- amorphous SiO2 with 4.1 OH per nm², band of the wag of SiH2 bonded to I and O (one mode per cell) at the reacting site after the step O-H* + SiH2I2 → O-SiH2I* + HI, 1.5 nm² cell: rev-vdW-DF2 (remark: such values missed their lab check in r2SCAN+rVV10; one small patch, and a learned potential made the glass; the product may have lower forms) band position (harmonic approximation) 829 cm⁻¹
- clean Si(100)-p(2×2) with buckled dimers, band of the rock of CH3 bonded to Si (the highest in wavenumber of 3 such; 3 modes per cell) at the reacting site after the step SiMe3(NMe2) → SiMe3* + NMe2*, 1.2 nm² cell: DFT (PBEsol) (remark: the product may have lower forms) intensity-weighted mean harmonic frequency 814 cm⁻¹
- β-Si3N4, point defect N(i), charge +2, Cs symmetry, local vibrational mode: the only one, mainly a stretch of N-N: RPBE at r2SCAN's lattice harmonic wavenumber ν̃ 1866 cm⁻¹
- hydroxyl-terminated monoclinic HfO2(-111) with 2.3 terminal and 2.3 bridged OH per nm², band of the O-H stretch of hydrogen-bonded OH bonded to two Hf (one mode per cell) at the reacting site after the step O-H* + HfBr4 → O-HfBr3* + HBr, 1.3 nm² cell: rev-vdW-DF2 (remark: such values missed their lab check in r2SCAN+rVV10; the product may have lower forms) band position (harmonic approximation) 2890 cm⁻¹